DFT results

HSE06 run on LiAlH4 in P2/c finished: theoretical least direct gap = 5.04 eV
r²SCAN run on BiPbAlGaMgLi in Pm finished: volume = 24.6 Å³/atom
r²SCAN with independent particles and HSE06's gap run on MoBaO3F2 in P-1, gap: HSE06, wavelength: 204, thickness: 500 finished: spread of the onset of absorption between polarisations = 0.12 eV, absorption coefficient at 204 nm = 78.41 per μm, limiting solar efficiency of a film 500 nm thick = 0.0 %, electronic permittivity by independent particles = 3.28, Abbe number = 32.9
r²SCAN run on Mn2Fe3Ge in P63/mmc finished: volume = 13.2 Å³/atom
r²SCAN+U run on Bi4Co3IO14 in Cm finished: energy of formation = -1.06 eV/atom
r²SCAN run on YTh2O2Se3 in I4/mmm finished: bulk modulus = 89 GPa
r²SCAN run on AlGe5 in R-3m finished: theoretical band gap = 0.00 eV
r²SCAN run on (001) WTaFeMnSr2Ba2O12 surface in P-4 finished: surface energy = 1.09 J/m2
r²SCAN run on (10-14) zeta-Ta4C3 surface finished: surface energy = 2.74 J/m2
HSE06, with r²SCAN's spin-orbit correction run on RhSCl in P63mc, light: 405, lifetime: 1, gap: HSE06, bands: semilocal finished: theoretical band gap in the cell = 2.52 eV
r²SCAN run on AlTi2Ho in Cmcm finished: density = 5.69 g/cm³, energy above competing phases = 94 meV/atom, states at Fermi level = 0.82 per eV per atom
r²SCAN run on Cr2YSi2 in I4/mmm finished: volume = 17.0 Å³/atom